DFT results

Formula  Case  Functional  Remark  lg θ_eq for molecular adsorption at 250 °C, with no reactions considered
a-HfO2 (6.7 OH/nm²)  benzaldehyde adsorbed, 1.19 nm² cell, gas at 10 Pa  transition-state theory on ωB97M-V//r2SCAN+rVV10  not checked against measurements; one patch of a glass that a learned potential made  -0.8
amorphous Ta2O5 with 4.7 OH per square nanometre, following O-H* + MoF6 → O-MoF5* + HF  H2 adsorbed, 1.27 nm² cell, gas at 10 Pa  transition-state theory on ωB97M-V//r2SCAN+rVV10  not checked against measurements; one patch of a glass that a learned potential made; the precursor's own reaction is doubtful; the slab has a lower form  -7.7